{"formula": "bridged organosilica glass (SiCOH) with 25% CH₂ and 75% O bridges (simulated as Si₃₂C₁₆O₄₈H₃₂)", "case": "reaction Si-O + H2S → Si-SH + H-O of one molecule with one Si-O bond, attack on Si bonded to 4 O, cleaving one typical 1.63 Å bond to O that bridges 2 Si at 144°", "xc": "rev-vdW-DF2 on r2SCAN+rVV10 geometries", "remark": "the same calculation in r2SCAN+rVV10 missed its lab check on reaction energies; the glass is a bond-switching model", "net reaction energy E_rxn (reference: molecule in vacuum and empty glass matrix, negative values favorable) [eV]": 1.81}